Within r2SCAN + harmonic transition-state theory, a near-interface Si-O bond (regular, non-defective) in the SiO₂/GaN(1-100) stack (1.3 Å into the amorphous SiO2 from interface 1, total charge 0, reaction: Si-O + H2O → Si-OH + H-O) (remark: one path at one site in one model; the bonds that change differ from those named; may include a change elsewhere in the stack; only H's modes are counted, with one too many at the saddle; no tunnelling; not checked against measurements) is found to have a H/D KIE for the forward step at 125 °C of 1.9, a H/D KIE for the forward step at 400 °C of 1.4, a hydrogen-to-deuterium isotope effect on the backward reaction rate at 125 °C of 1.6 and a hydrogen-to-deuterium isotope effect on the backward reaction rate at 400 °C of 1.3. Within r2SCAN + harmonic transition-state theory, an O vacancy near the interface of SiO₂ on the (0001) and (000-1) faces of 4H-SiC (5.6 Å into the amorphous SiO2 from interface 2, the C face, (000-1), of 4H-SiC against SiO2, total charge 0, reaction: Si-Si + a free H atom → Si• + H-Si, or a bridge of H) (remark: one path at one site in one model; only H's modes are counted; no tunnelling; not checked against measurements) is found to have a H/D KIE for the forward step at 125 °C of 1.3, a H/D KIE for the forward step at 400 °C of 1.4, a hydrogen-to-deuterium isotope effect on the backward reaction rate at 125 °C of 4.1 and a hydrogen-to-deuterium isotope effect on the backward reaction rate at 400 °C of 2.2.